Q: What does SG4 give for an Al-for-Ga substitution (site 2 of 3) in Ga4Ni3RuY2 (P-4m2, tetragonal) (1 in 16) (remark: doubtful: it includes the strain energy of another functional's geometry)?
A: The substitution energy E_sub is 0.04 eV.

Task: estimate the HSE06 result for a Cd-for-In substitution (site 1 of 2) in In3CuPd12 (P4/mmm, tetragonal) (1 in 6).
Answer: substitution energy E_sub 0.93 eV

Q: What does PBEsol give for an Ag-for-Cu substitution in SnCdCu2Se2Te2 (Fmm2, orthorhombic) (1 in 8)?
A: The substitution energy E_sub is 0.12 eV.

Task: estimate the r2SCAN result for a Pb-for-Sr substitution (10-fold site) in tristrontium silicate (I4/mcm, tetragonal) (1 in 12).
Answer: substitution energy E_sub 4.33 eV

Q: What does r²SCAN+D3(BJ) give for a Sn-for-Ga substitution (site 1 of 7) in Ga7P2Sb5 (Cm, monoclinic) (1 in 21)?
A: The substitution energy E_sub is 1.26 eV.

Task: estimate the PBEsol result for an Au-for-P substitution in silver thiophosphate (Pmn2_1, orthorhombic) (1 in 4).
Answer: substitution energy E_sub 2.99 eV

Task: estimate the r²SCAN+rVV10 result for a Cr-for-Fe substitution in FeMn (P-6m2, hexagonal) (1 in 18).
Answer: substitution energy E_sub 0.05 eV

Task: estimate the HSE06 result for a Ge-for-B substitution (site 1 of 2) in GaB4P5 (Imm2, orthorhombic) (1 in 12).
Answer: substitution energy E_sub 2.31 eV

Task: estimate the r2SCAN result for S substituting for Se (3-fold site) in Pt4CuSe8 (R-3m) (1 in 16).
Answer: substitution energy E_sub 0.02 eV

Task: estimate the PBEsol result for a Sr-for-Yb substitution in Ga4YbMg (P-6m2, hexagonal) (1 in 6).
Answer: substitution energy E_sub 0.59 eV

Q: What does PBEsol give for a Zn-for-Pd substitution (next to 7 Mg, 6 Pd and 1 Sn) in SnPd6Mg5 (P2/m, monoclinic) (1 in 12)?
A: The substitution energy E_sub is 1.15 eV.

Task: estimate the r2SCAN result for a Ge-for-C substitution in CrRbC2O6 (R-3, rhombohedral) (1 in 8) (remark: doubtful: two programs disagree under PBEsol).
Answer: substitution energy E_sub 0.96 eV

Q: What does HSE06 give for a Ni-for-Rh substitution in Rh2BaP2 (I4/mmm, tetragonal) (1 in 10)?
A: The substitution energy E_sub is 1.03 eV.

Q: What does HSE06 give for a Rh-for-Ni substitution in NiRb3O2 (P4_2/mnm, tetragonal) (1 in 4) (remark: doubtful: two programs disagree under PBEsol)?
A: The substitution energy E_sub is 0.73 eV.

Task: estimate the PBEsol result for a Ge-for-B substitution in chalcopyrite CuBSe2 (1 in 8).
Answer: substitution energy E_sub 0.87 eV

Q: What does MS-B86bl give for a Sn-for-Ga substitution (site 3 of 4) in Ga9ZnMg2 (P4/mmm, tetragonal) (1 in 18) (remark: doubtful: it includes the strain energy of another functional's geometry)?
A: The substitution energy E_sub is 0.36 eV.